Compound & Symmetry & System & Method & Result \\
\hline
Mg3PN & Pm-3m & - & r2SCAN+rVV10 & ρ 2.75 g/cm³; energy above the convex hull of competing phases 14 meV atom⁻¹; cohesive energy per atom 3.66 eV per atom \\
Mo6Fe7 & R-3m & (10-11) surface & DFT-r2SCAN & γ_surf 2.84 J m-2 \\
SrYScTe4 & Pnma & - & r2SCAN+rVV10 & volume 32.4 Å^3/atom \\
Mg2Cr3TiS8(01-15) surface & R-3m & - & DFT-r2SCAN & γ_surf 0.81 J m-2 \\
RuSi4P4(11-1) surface & P1 & - & DFT-r2SCAN & γ_surf 1.37 J m-2 \\
monoclinic ScOF & - & - & DFT-r2SCAN & ρ 3.87 g/cm³; energy above the convex hull of competing phases -28 meV atom⁻¹; cohesive energy per atom 6.66 eV per atom \\
SrRhSb & P21/c & - & r2SCAN+rVV10 & volume 25.7 Å^3/atom \\
MnFe4Si3 & Amm2 & - & PBEsol+DMFT at 600 K with a fixed double counting & spectral weight on magnetic ions normalised to the total at the poorer edge of the DMFT energy gap, assigned 0 if there is no gap or a broad band sets it 0.00 %; mean long-time local moment on manganese in dynamical mean-field theory 2.30 μ_B \\
La2Zr2O7 & Cmc21 & - & DFT-HSE06 & calculated energy gap 5.34 eV \\
Sr3Zr2O7 & Ccce & - & DD-r2SCANH with spin-orbit coupling & calculated energy gap 6.57 eV \\
BaNi2Sb4 & Fddd & - & PBEsol+DMFT at 600 K with a fixed double counting, paramagnetic & DMFT gap in the paramagnetic phase 0.0 eV; DMFT mass enhancement 1/Z 1.21; Sommerfeld constant per formula unit calculated within DMFT 10.1 mJ/(mol K²); largest instantaneous local magnetic moment along one axis from DMFT 0.95 μ_B; max. long-lived local moment mz (DMFT, PM phase) 0.08 μ_B \\
Ca5(BO3)3F & Cm & - & DFT-r2SCAN & incompressibility 96 GPa \\
La3ZnO6 & Cmc21 & - & DFT-r2SCAN & volume 15.9 Å^3/atom \\
LaCo9Si4 & I4/mcm & - & DFT-r2SCAN & E(lowest non-altermagnetic order) − E(lowest altermagnetic order) -35.5 meV per magnetic atom \\
Ba2VO4 & P21/c & - & r2SCAN+U & G 33 GPa; Young's modulus (Y) 85 GPa \\
Y3O & R-3c & - & DFT-r2SCAN & site magnetic moment (max.) 0.15 μ_B; volume magnetization μ0M 0.00 T; magnitude of the spin polarization at the Fermi level 0.00 % \\